Calculated properties

Task: estimate the LDA+U result for NiC2N2SeS (Cm, monoclinic).
Answer: magnetic moment 0.29 Bohr magnetons per atom

Q: What does r²SCAN+rVV10 give for PtSn2V2Se10 (Cm, monoclinic)?
A: The E_f is -0.54 eV atom⁻¹.

Q: What does DFT (r2SCAN) give for a neutral N interstitial in CaAuCu4 (F-43m) (24-atom cell, from the pure elements)?
A: The E_f is 1.19 eV.

Q: What does rev-vdW-DF2 give for the BaGaAlTe4 (100) surface (P4/nbm, tetragonal) (16.8 Å film)?
A: The CBM depth below vacuum is 4.32 eV.

Task: estimate the hybrid DFT (HSE06) result for substitutional Si on the Sn site (Si_Sn) in CaLa2CSn (P2/m, monoclinic) (1 in 6) (remark: doubtful: it includes the strain energy of another functional's geometry).
Answer: substitution energy 1.18 eV

Task: estimate the hybrid DFT (HSE06) result for the neutral H interstitial (H_i) in MgHfRhGa (F-43m, cubic) (32-atom cell).
Answer: near-Fermi-level density of states (DOS, window half-width ≈ 0.4 eV) 0.342 states/eV per atom

Task: estimate the DFT (LDA) result for Cs2AuAs (Cmcm, orthorhombic).
Answer: E_f -0.54 eV atom⁻¹

Task: estimate the DFT (LDA) result for the Cd4ZnSSe4 (11-20) surface (R3m, rhombohedral) (4.2 Å film).
Answer: theoretical lowest direct bandgap 2.021 eV

Task: estimate the hybrid DFT (HSE06) result for the RaAg2SiSe4 (001) surface (I222, orthorhombic) (8.4 Å film).
Answer: specific surface energy 0.25 J/m^2

Task: estimate the vdW-DF-C09 result for Br substituting for S in Lu2FeS4 (Fd-3m) (1 in 16).
Answer: near-Fermi-level density of states (DOS, window half-width ≈ 0.4 eV) 0.498 states/eV per atom, spin polarisation in the vicinity of the Fermi level -97.61 %, total magnetization of the cell 15.02 μB and maximum site-projected spin moment 3.295 μB

Task: estimate the r²SCAN+rVV10 result for substitutional Zr on the Ti site (Zr_Ti) in NiCr2TiO6 (R3, rhombohedral) (1 in 4).
Answer: total magnetization of the cell 16 μB and maximum site-projected spin moment 2.574 μB

Task: estimate the DFT (PBEsol) result for the GaAlAsSb (010) surface (Pmc21, orthorhombic) (21.6 Å film).
Answer: CBM depth below vacuum 4.39 eV

Task: estimate the EV93 result for the Mn2FePtNi2 (110) surface (P4mm, tetragonal) (7.7 Å film).
Answer: work function Φ 3.97 eV

Task: estimate the SevenNet-0 (machine-learned potential) result for GaNbO4 (gallium orthoniobate) (P2/c, monoclinic).
Answer: E_f -2.28 eV atom⁻¹

Task: estimate the HSE06+D3(BJ) result for substitutional Se on the Te site (Se_Te) (3-fold site) in Bi3Te2S (P-3m1, trigonal) (1 in 16).
Answer: theoretical ε(lowest unoccupied) − ε(highest occupied) 0.067 eV

Task: estimate the HSEsol result for La2RhBi4 (P-4m2, tetragonal).
Answer: near-Fermi-level density of states (DOS, window half-width ≈ 0.4 eV) 0.562 states/eV per atom